1. Ca5Te4S [Immm], holes: HSE06+SOC peak τ-scaled power factor σS²/τ at 300 K 2.7 ×10¹⁰ W/(m K² s), peak τ-scaled power factor σS²/τ at 600 K 8.9 ×10¹⁰ W/(m K² s), peak τ-scaled power factor σS²/τ at 900 K 16 ×10¹⁰ W/(m K² s)
2. Ba2V(BO3)2 [C2/m]: r2SCAN+U and HSE06 highest longitudinal-optic (LO) polar mode frequency 1339 cm^-1
3. Li2CaHfF8 [I-4]: DFT-r2SCAN Fröhlich coupling constant α for electrons 27.0, Fröhlich α (holes) 15.6, mean energy of the longitudinal polar phonons 59 meV
4. BiFe2ScO6 [R3]: r2SCAN+U and HSE06 band center of the strongest IR absorption 308 cm^-1, band strength A of the most intense IR absorption 3214 km/mol, infrared intensity sum 11918 km/mol, highest longitudinal-optic (LO) polar mode frequency 659 cm^-1
5. C8H20Br2CoO6 [P-1]: r2SCAN+rVV10 phonon cutoff frequency 3448 cm^-1, highest Γ-point LO phonon wavenumber 3448 cm^-1, mean phonon frequency 1190 cm^-1, Debye temperature Θ_D based on the mean phonon frequency ⟨ω⟩ 2284 K, width of the largest phonon bandgap 1329 cm^-1, ZPVE 221.4 meV/atom
6. Y5Ta2O12 [C2/m]: DFT-r2SCAN (remark: has imaginary modes) largest imaginary phonon frequency -273 cm^-1
7. Ba5PtSe4 [I4/mmm], absolute temperature 300 K: r2SCAN+rVV10 median mean free path of heat-carrying phonons 24 nm, median phonon group velocity (heat-carrying modes) 1.5 km/s, median τ_ph (heat carriers) 15 ps
8. Ba2Bi2O2Se3 [C2/m], absolute temperature 300 K: r2SCAN+rVV10 phonon frequency at which cumulative κ_lat reaches 50% of the total 40 cm^-1, phonon frequency at which cumulative κ_lat reaches 90% of the total 301 cm^-1